DFT results

With r2SCAN meta-GGA, we obtain for cubic palladium silver sulfide Pd$_3$Ag$_2$S (space group #213) (remark: without LO-TO splitting) a top zone-centre optical mode of 396 1/cm.
With r²SCAN+rVV10, we obtain for Mo2TeSeS2 (space group P3m1, #156) (remark: without LO-TO splitting) a top zone-centre optical mode of 452 1/cm.
Calculations on Tm2CuB4O10 (space group P2_1/c) with r2SCAN meta-GGA (remark: without LO-TO splitting) yield a top zone-centre optical mode of 1124 1/cm.
With r2SCAN meta-GGA, we obtain for orthorhombic zinc vanadium sulfide ZnV$_2$S$_4$ (space group #46) (remark: without LO-TO splitting) a top zone-centre optical mode of 398 1/cm.
With r2SCAN meta-GGA, we obtain for orthorhombic barium copper oxide Ba$_3$Cu$_2$O$_5$ (space group #71) (remark: without LO-TO splitting) a top zone-centre optical mode of 490 1/cm.
With r²SCAN+rVV10, we obtain for orthorhombic TlHgAsS$_3$ (space group #64) (remark: without LO-TO splitting) a top zone-centre optical mode of 383 1/cm.
Calculations on CsZn4(BO3)(PO4)2 (space group P21/m) with r2SCAN meta-GGA (remark: without LO-TO splitting) yield a top zone-centre optical mode of 1322 1/cm.
Calculations on pyrochlore Y$_2$Ge$_2$O$_7$ (space group #227) with r2SCAN meta-GGA (remark: without LO-TO splitting) yield a top zone-centre optical mode of 753 1/cm.
With r2SCAN meta-GGA, we obtain for Y2Si(PO4)2(P2O7) (space group P21212) (remark: without LO-TO splitting) a top zone-centre optical mode of 1240 1/cm.
With r²SCAN+U, we obtain for orthorhombic Cs$_2$MnV$_2$O$_6$Br$_2$ (space group #35) (remark: without LO-TO splitting) a top zone-centre optical mode of 998 1/cm.
Calculations on monoclinic calcium molybdenum oxide CaMo$_2$O$_7$ (space group #4) with r2SCAN meta-GGA (remark: without LO-TO splitting) yield a top zone-centre optical mode of 1006 1/cm.
With r2SCAN meta-GGA, we obtain for antifluorite K$_2$O (remark: without LO-TO splitting) a top zone-centre optical mode of 215 1/cm.
With r2SCAN meta-GGA, we obtain for monoclinic BaAg$_2$SiF$_8$ (space group #10) (remark: without LO-TO splitting) a top zone-centre optical mode of 721 1/cm.
Calculations on tetragonal RhHg$_2$ intermetallic (space group #123) with r2SCAN meta-GGA (remark: without LO-TO splitting) yield a top zone-centre optical mode of 198 1/cm.
With r²SCAN+rVV10, we obtain for 1T-Gd$_2$CCl$_2$ (remark: without LO-TO splitting) a top zone-centre optical mode of 511 1/cm.
Calculations on orthorhombic thallium manganese chloride TlMnCl$_3$ (space group #62) with r²SCAN+U+rVV10 (remark: without LO-TO splitting) yield a top zone-centre optical mode of 271 1/cm.
Calculations on monoclinic silver rhodium fluoride AgRhF$_4$ (space group #14) with r2SCAN meta-GGA (remark: without LO-TO splitting) yield a top zone-centre optical mode of 541 1/cm.
With r²SCAN+U, we obtain for monoclinic strontium vanadium oxide SrVO$_3$ (space group #11) (remark: without LO-TO splitting) a top zone-centre optical mode of 818 1/cm.
Calculations on rhombohedral SbI$_3$ (space group #148) with r²SCAN+rVV10 (remark: without LO-TO splitting) yield a top zone-centre optical mode of 166 1/cm. In experiments on it, the highest zone-centre phonon is 177 cm⁻¹ (powder, Au mode, dispersed in Nujol, infrared absorption).
Calculations on C11b Ti$_2$Pd with r2SCAN meta-GGA (remark: without LO-TO splitting) yield a top zone-centre optical mode of 316 1/cm.
With r2SCAN meta-GGA, we obtain for Ba2SrTi2O7 (space group I4/mmm) (remark: has imaginary modes; without LO-TO splitting) a top zone-centre optical mode of 697 1/cm.
With r2SCAN meta-GGA, we obtain for orthorhombic Ca$_3$InAs$_2$N (space group #71) (remark: has imaginary modes; without LO-TO splitting) a top zone-centre optical mode of 508 1/cm.
With r2SCAN meta-GGA, we obtain for orthorhombic BaBe$_2$Si$_2$O$_7$ (space group #62) (remark: without LO-TO splitting) a top zone-centre optical mode of 1111 1/cm.
With r2SCAN meta-GGA, we obtain for MgAl2Si6O16 (space group P1) (remark: without LO-TO splitting) a top zone-centre optical mode of 1213 1/cm.